{"formula": "TiSn2S4Se2", "sg": "C2/m", "xc": "rev-vdW-DF2", "volume [Å³ per atom]": 22.9}
{"formula": "Ta5Nb3Mn4In4", "sg": "I4mm", "xc": "DFT (r2SCAN)", "mean density of states in a window of roughly ±0.4 eV centred on E_F [states/eV per atom]": 0.642}